DFT results

At the r2SCAN on HSE06 geometries level, the complex formed by Sr substituting for Hf and Nb substituting for Hf (SrHf–NbHf) in monoclinic HfO2 (-2 charge state, S = 1/2, symmetry close to C1) shows a net spin magnetization summed over all Hf sites of 0.06 electrons, a net spin magnetization summed over all Nb sites of 0.73 electrons, a net spin magnetization summed over all O sites of 0.21 electrons and a net spin magnetization summed over all Sr sites of 0.00 electrons.